With HSEsol, we obtain for NbFeSb half-Heusler an E_f of -0.11 eV atom⁻¹.
With r2SCAN meta-GGA, we obtain for orthorhombic CsGaP2 (Cmme, #67) an E_f of -0.52 eV atom⁻¹.
Calculations on orthorhombic Na2AgAlAs2 (Ibam, #72) with HSE06 hybrid DFT yield an E_f of -0.52 eV atom⁻¹.
With DFT (PBEsol), we obtain for Ba2CeTiO6 (Fm-3m) an E_f of -3.20 eV atom⁻¹.